First-principles data

sample 1 of the contact of amorphous Pt$_{0.50}$Si$_{0.50}$ on silicon with Si replaced by As at plane 4, site 1 (4 Si neighbours) was studied in HSE06 + spin-orbit coupling, where its energy of segregation from the bulk equals -0.77 eV and its electron injection barrier shift equals -1.206 eV. Within r2SCAN (our DFT code, on VASP's structure, k points: 4), sample 23 of the contact of amorphous Ti$_{0.50}$Si$_{0.50}$ on silicon with Si replaced by B at plane 4, site 1 (4 Si neighbours) is found to have an energy of segregation from the bulk of -0.51 eV and an electron injection barrier shift of 0.600 eV. Within r2SCAN (our DFT code, on VASP's structure), a-Ti$_{0.50}$Si$_{0.50}$/Si contact sample 1 with interstitial Sn in the film (site 1, neighbors: 1 Ti, 8 Si) is found to have an energy of segregation from the bulk of 0.02 eV and an electron injection barrier shift of -0.004 eV. Ga for Si in plane 4 (site 1, with 2 Ge and 2 Si as neighbours) at a contact of amorphous Ti0.50(Si,Ge)0.50 on Si0.5Ge0.5, sample 14 was studied in r2SCAN (VASP, unrelaxed, k points: 2), where its energy of segregation from the bulk equals -0.24 eV and its electron injection barrier shift equals 0.695 eV. Within r2SCAN (our DFT code, on VASP's structure), a substitutional boron impurity at the a-Ti$_{0.33}$(Si,Ge)0.67-on-Si$_{0.5}$Ge$_{0.5}$ contact (sample 2, atomic plane 2, Si site 1, first shell of 2 Ge and 2 Si) is found to have an energy of segregation from the bulk of 0.13 eV and an electron injection barrier shift of 0.320 eV. Within r2SCAN (VASP, relaxed), Se substituting for Si in the film (site 1, 2 Ti and 2 Si neighbors) of the amorphous Ti$_{0.50}$Si$_{0.50}$/Si contact (wide sample 9) is found to have an energy of segregation from the bulk of -2.03 eV, an electron injection barrier shift of -0.094 eV and a volume change on adding the dopant of 2.25 Å^3. Within HSE06 + spin-orbit coupling, Sb substituting for Si in the film (site 22, 8 Ti and 2 Si neighbors) of the amorphous Ti$_{0.50}$Si$_{0.50}$/Si contact (wide sample 4) is found to have an energy of segregation from the bulk of -0.18 eV and an electron injection barrier shift of 0.002 eV. Within HSE06 + spin-orbit coupling, S for Ge in the film (site 3, with 4 Ti and 2 Si as neighbours) at a contact of amorphous Ti0.33(Si,Ge)0.67 on Si0.5Ge0.5, sample 3 is found to have an energy of segregation from the bulk of -3.32 eV and an electron injection barrier shift of 0.314 eV. the B_Si defect at film site 1 of Si/a-Hf$_{0.50}$Si$_{0.50}$ interface sample 3 (coordination environment: 3 Hf, 2 Si) was studied in HSE06 + spin-orbit coupling, where its energy of segregation from the bulk equals -0.32 eV and its electron injection barrier shift equals 0.05 eV. Within r2SCAN (VASP, relaxed), P for Ge in the film (site 6, with 7 Ti, 1 Ge and 1 Si as neighbours) at a contact of amorphous Ti0.50(Si,Ge)0.50 on Si0.5Ge0.5, sample 4 is found to have an energy of segregation from the bulk of -1.31 eV, an electron injection barrier shift of 0.07 eV and a volume change on adding the dopant of 0.234 Å^3. P for Ge in plane 2 (site 2, with 4 Ge as neighbours) at a contact of amorphous Ti0.50Ge0.50 on Ge, sample 1 was studied in HSE06 + spin-orbit coupling, where its energy of segregation from the bulk equals -0.61 eV and its electron injection barrier shift equals -0.280 eV. sample 14 of the contact of amorphous Ti$_{0.50}$Si$_{0.50}$ on silicon with Si replaced by As at plane 4, site 1 (4 Si neighbours) was studied in r2SCAN (VASP, relaxed, k points: 4), where its energy of segregation from the bulk equals -0.43 eV, its electron injection barrier shift equals -0.247 eV and its volume change on adding the dopant equals -7.73 Å^3. Within HSE06 + spin-orbit coupling, the Si/amorphous Ti$_{0.50}$Si$_{0.50}$ interface (sample 14) with Al in place of Si at site 3 of layer 2 (neighboring atoms: 2 Ti and 4 Si) is found to have an energy of segregation from the bulk of -1.94 eV and an electron injection barrier shift of 0.220 eV. Within HSE06 + spin-orbit coupling, In substituting for Si in the film (site 10, 4 Ti and 3 Si neighbors) of the amorphous Ti$_{0.50}$Si$_{0.50}$/Si contact (wide sample 10) is found to have an energy of segregation from the bulk of -1.71 eV and an electron injection barrier shift of -0.021 eV. In for Si in plane 1 (site 1, with 3 Ti, 2 Ge and 1 Si as neighbours) at a contact of amorphous Ti0.62(Si,Ge)0.38 on Si0.5Ge0.5, sample 3 was studied in r2SCAN (our DFT code, on VASP's structure, spin orbit: False), where its energy of segregation from the bulk equals -1.00 eV and its electron injection barrier shift equals -0.026 eV. Within HSE06 + spin-orbit coupling, substitutional Al on Ge site 6 (3 Ti, 1 Ge and 2 Si neighbors) in the amorphous Ti$_{0.33}$(Si,Ge)0.67 contact film on Si$_{0.5}$Ge$_{0.5}$ (sample 3) is found to have an energy of segregation from the bulk of -0.96 eV and an electron injection barrier shift of 0.110 eV. the C_Si defect at film site 2 of Si/a-Ti$_{0.50}$Si$_{0.50}$ interface sample 3 (coordination environment: 4 Ti, 4 Si) was studied in HSE06 + spin-orbit coupling, where its energy of segregation from the bulk equals -0.38 eV and its electron injection barrier shift equals 0.110 eV. As in a void of the film (site 1, with 1 Ti, 3 Ge and 4 Si as neighbours) at a contact of amorphous Ti0.50(Si,Ge)0.50 on Si0.5Ge0.5, sample 14 was studied in r2SCAN (our DFT code, on VASP's structure, k points: 4), where its energy of segregation from the bulk equals 0.12 eV and its electron injection barrier shift equals 0.029 eV. P for Si in plane 2 (site 1, with 4 Si as neighbours) at a contact of amorphous Ni0.50Si0.50 on Si, sample 3 was studied in r2SCAN (our DFT code, unrelaxed, k points: 2), where its energy of segregation from the bulk equals -0.92 eV and its electron injection barrier shift equals -0.639 eV. P for Si in plane 1 (site 1, with 4 Si as neighbours) at a contact of amorphous Ti0.33Si0.67 on Si, sample 3 was studied in r2SCAN (our DFT code, unrelaxed, k points: 4), where its energy of segregation from the bulk equals -0.51 eV and its electron injection barrier shift equals -0.367 eV. a substitutional carbon impurity at the a-Ti$_{0.62}$(Si,Ge)0.38-on-Si$_{0.5}$Ge$_{0.5}$ contact (sample 1, atomic plane 3, Si site 2, first shell of 2 Ge and 2 Si) was studied in HSE06 + spin-orbit coupling, where its energy of segregation from the bulk equals -0.35 eV and its electron injection barrier shift equals 0.05 eV. Within HSE06 + spin-orbit coupling, sample 4 of the contact of amorphous Mo$_{0.33}$Si$_{0.67}$ on silicon with Si replaced by Sb at plane 2, site 1 (4 Si neighbours) is found to have an energy of segregation from the bulk of -0.83 eV and an electron injection barrier shift of -0.381 eV. Within HSE06 + spin-orbit coupling, the Si/amorphous Co$_{0.50}$Si$_{0.50}$ interface (sample 1) with Al in place of Si at site 4 of layer 2 (neighboring atoms: 2 Co and 3 Si) is found to have an energy of segregation from the bulk of -1.45 eV and an electron injection barrier shift of 0.000 eV. Within HSE06 + spin-orbit coupling, Sb substituting for Ge in the film of an amorphous Ti$_{0.50}$(Si,Ge)0.50 contact on Si$_{0.5}$Ge$_{0.5}$ (site 3, 1 Ti and 3 Ge neighbors, sample 11) is found to have an energy of segregation from the bulk of -1.42 eV and an electron injection barrier shift of -0.101 eV. sample 1 of the contact of amorphous Ti$_{0.50}$Ge$_{0.50}$ on germanium with Ge replaced by B at plane 3, site 2 (4 Ge neighbours) was studied in r2SCAN (our DFT code, on VASP's structure), where its energy of segregation from the bulk equals 0.05 eV and its electron injection barrier shift equals 0.406 eV. Within r2SCAN (VASP, relaxed, k points: 4), Ga for Si in plane 2 (site 4, with 2 Co and 3 Si as neighbours) at a contact of amorphous Co0.50Si0.50 on Si, sample 1 is found to have an energy of segregation from the bulk of -0.82 eV, an electron injection barrier shift of -0.01 eV and a volume change on adding the dopant of 3.63 Å^3. the P_Si defect at film site 3 of Si/a-Y$_{0.33}$Si$_{0.67}$ interface sample 4 (coordination environment: 3 Y, 3 Si) was studied in r2SCAN (VASP, relaxed), where its energy of segregation from the bulk equals -1.12 eV, its electron injection barrier shift equals 0.077 eV and its volume change on adding the dopant equals 2.53 Å^3. Within HSE06 + spin-orbit coupling, the Si/amorphous Ti$_{0.50}$Si$_{0.50}$ interface (sample 11) with S in place of Si at site 1 of layer 2 (neighboring atoms: 1 Ti and 4 Si) is found to have an energy of segregation from the bulk of -1.56 eV and an electron injection barrier shift of -0.099 eV. Within r2SCAN (our DFT code, unrelaxed, k points: 4), the Ga_Si defect at film site 1 of Si/a-Ti$_{0.50}$Si$_{0.50}$ interface sample 6 (coordination environment: 2 Ti, 4 Si) is found to have an energy of segregation from the bulk of -0.75 eV and an electron injection barrier shift of 0.126 eV. sample 3 of the contact of amorphous Ni$_{0.50}$Si$_{0.50}$ on silicon with Si replaced by S at plane 1, site 1 (4 Si neighbours) was studied in r2SCAN (our DFT code, on VASP's structure), where its energy of segregation from the bulk equals -1.49 eV and its electron injection barrier shift equals -0.666 eV. the As_Si defect at film site 2 of Si/a-Co$_{0.50}$Si$_{0.50}$ interface sample 1 (coordination environment: 4 Co, 2 Si) was studied in HSE06 (our DFT code, unrelaxed, k points: 2), where its energy of segregation from the bulk equals -0.29 eV and its electron injection barrier shift equals -0.05 eV.